Calculated properties

At the DFT-r2SCAN level, LaIrIn2 [Cmcm] shows an electron occupation of the 5s subshell per indium atom of 1.1, an indium 5s band centre (filled states only, Fermi level at zero) of -6.14 eV, an electron occupation of the 5p subshell per indium atom of 2.0 and an indium 5p band centre (filled states only, Fermi level at zero) of -3.02 eV. At the DFT-r2SCAN level, ScRh2Bi [Fm-3m] shows a Drude plasma energy ħΩ_p of 4.24 eV, a v_F,rms of 2.83 ×10⁵ m/s, a λ × ρ_0 of 10.2 ×10⁻¹⁶ Ω m² and a transport spin polarization P_t of 30 %. According to r2SCAN+rVV10, Cs3Ba2US6 [C2/m] has a shortest U–S bond length of 2.66 Å, a shortest Ba–S bond length of 3.14 Å and a shortest Cs–S bond length of 3.43 Å. At the DFT-r2SCAN level, SrIn3 [Cmcm] shows a Drude plasma energy ħΩ_p of 4.83 eV, a v_F,rms of 7.88 ×10⁵ m/s, a λ × ρ_0 of 18.8 ×10⁻¹⁶ Ω m², a minimum plasma energy ħω_p of 1.77 eV, a highest plasma frequency ω_p in any direction of 6.29 eV and a figure of merit ρλ along the optimal transport axis of 10.9 ×10⁻¹⁶ Ω m². According to r2SCAN+rVV10, Sr2PtSbN [P4/mmm] has an electric field gradient V_zz at Sr of 3.44 ×10²¹ V/m², a Sr quadrupolar asymmetry parameter η_Q of 0.44, a size of the Sr NMR quadrupolar coupling C_Q of 25.4 MHz, a highest nuclear quadrupole resonance frequency of strontium of 4.17 MHz, an electric field gradient V_zz at Sb of 33.0 ×10²¹ V/m² and a Sb quadrupolar asymmetry parameter η_Q of 0.00. At the DFT-r2SCAN level, YPd3 [P63/mmc] shows a bulk modulus B_0 of 135 GPa. At the DFT-r2SCAN level, Ga3Ge [P4/mmm] shows a nearest-neighbour spacing d(Ga–Ga) of 2.78 Å and a nearest-neighbour spacing d(Ge–Ge) of 2.78 Å. According to DFT-r2SCAN, Ca6MgAl [I4/mmm] has a g(E_F) of 0.80 per eV per atom. At the DFT-r2SCAN level, BaSrAg2Te2F2 [P4mm] shows an average volume per atom of 23.9 Å^3/atom. At the DFT-r2SCAN level, rubidium diuranate [P21/c] shows an electric field gradient V_zz at Rb of -3.73 ×10²¹ V/m², a Rb quadrupolar asymmetry parameter η_Q of 0.55, a size of the Rb NMR quadrupolar coupling C_Q of 12.0 MHz, a highest nuclear quadrupole resonance frequency of rubidium of 6.31 MHz, an electric field gradient V_zz at U of -63.2 ×10²¹ V/m² and a U quadrupolar asymmetry parameter η_Q of 0.66. According to DFT-r2SCAN, CaZnGa2Al [I-4m2] has an optical reflectivity R at 450 nm of 56 %, an optical reflectivity R at 550 nm of 57 %, an optical reflectivity R at 633 nm of 50 % and an optical reflectivity R at 650 nm of 50 %. At the r2SCAN+rVV10 level, PdIBr4 [P-1] shows an in-plane m_e* of 2.2 m_e, an electron DOS mass m_de of 3.1 m_e, an effective conduction band density of states (300 K) of 1.4e+20 per cm³, a separation between the lowest conduction band and the next one of the same spin of 0.22 eV, a hole effective mass m_p* of 8.2 m_e and an intralayer hole effective mass of 7.4 m_e. According to r2SCAN+rVV10, PtTi2Se6 [C2/m] has a DOS at the Fermi level (SOC included) of 0.07 per eV per atom. According to DFT-r2SCAN, SrIrIn4 [Pmma] has an optical dielectric constant (real part, 633 nm) of 1.9 and an absorptive part ε_2 of the complex permittivity for 633 nm light of 34. According to DFT-r2SCAN, SrCoRuAs2 [I-4m2] has an optical dielectric constant (real part, 633 nm) of 1.3 and an absorptive part ε_2 of the complex permittivity for 633 nm light of 17. At the DFT-r2SCAN level, Fe5Ga [C2/m] shows an E_f of -0.09 eV atom⁻¹.